Crystal, Symmetry, System, experiment, Theory, Remark, γ_surf [J/m²]
BaSi2, "P6/mmm, hexagonal", "(11-20) face, thickness t = 12.3 Å", -, r2SCAN, doubtful: it includes the strain energy of another functional's geometry, 0.3
fcc Cu, -, "(001) face, thickness t = 3.6 Å", Cu (Fm-3m): mean surface energy = 1.65 J/m², WC, doubtful: it includes the strain energy of another functional's geometry, 1.8
barite-type KO4Cl, -, "(001) face, thickness t = 10.9 Å", -, PBEsol, -, 0.1
HfO2, P42/nmc, "(100) surface, 5.3 Å film", -, revPBE, doubtful: it includes the strain energy of another functional's geometry, 1.6
CaCN2, "R-3m, rhombohedral", "(11-20) face, thickness t = 3.7 Å", -, PBE, -, 0.5
Sc2Ni2SnTe, "R3m, rhombohedral", "(11-20) face, thickness t = 6.4 Å", -, PET-OMat-S (machine-learned potential), -, 1.2
In4AlPAs4, "R3m, rhombohedral", "(11-20) face, thickness t = 4.3 Å", -, PBE+D3, doubtful: it includes the strain energy of another functional's geometry, 0.6
MoPt, "Pmma, orthorhombic", "(001) face, thickness t = 4.9 Å", -, PBEsol, -, 2.4
LaPdGa3, I-4m2, "(100) surface, 8.5 Å film", -, PET-OMat-S (machine-learned potential), -, 0.9
InGaS3, "R3c, rhombohedral", "(11-20) face, thickness t = 6.4 Å", -, PBEsol, -, 0.4
MgSiAs2, P3m1, "(11-20) surface, 4.0 Å film", -, PBEsol, -, 0.3
CsNaF2, R-3m, "(11-20) surface, 9.5 Å film", -, vdW-DF-cx, doubtful: it includes the strain energy of another functional's geometry, 0.4
KCdCl3, "Pnma, orthorhombic", "(010) face, thickness t = 4.1 Å", -, PET-OMAD-S (machine-learned potential), -, 0.1
CsCl-type IrGa, Pm-3m, "(110) surface, 6.5 Å film", -, PBE, -, 1.3
TiAu2, "I4/mmm, tetragonal", "(001) face, thickness t = 12.7 Å", -, WC, doubtful: it includes the strain energy of another functional's geometry, 1.9
Ni2GeSi, "P21/m, monoclinic", "(010) face, thickness t = 6.7 Å", -, PBE, doubtful: it includes the strain energy of another functional's geometry, 1.6